DFT (r2SCAN) predicts that a gallium–nitrogen divacancy (v(Ga)–v(N)) in wurtzite gallium nitride (P63mc) (total magnetic moment 0 μB for q = 0 and 1 μB for q = -1) (remark: a lower electronic state was found; such energies were too low in their lab check) has a vertical emission energy for radiative capture of an electron by the defect in charge state 0 of 0.22 eV and a vertical photoionisation energy for hole release from charge state 0 of 2.15 eV.
DFT (r2SCAN) gives a Ge-on-N substitution (Ge(N)) in β-silicon nitride (3-coordinate N site, mean N–Si bond length 1.73 Å, spin-only moments 1 μB (charge 0) and 0 μB (charge -1), charge -1 in a higher-lying local minimum) (remark: one charge is never the lowest (negative U); such energies were too low in their lab check) a vertical emission energy for radiative capture of an electron by the defect in charge state 0 of 0.71 eV, a vertical photoionization energy for electron emission from charge state -1 of 2.12 eV, a vertical transition energy for radiative hole capture, initial charge state -1 of 2.87 eV and a vertical photoionisation energy for hole release from charge state 0 of 4.28 eV.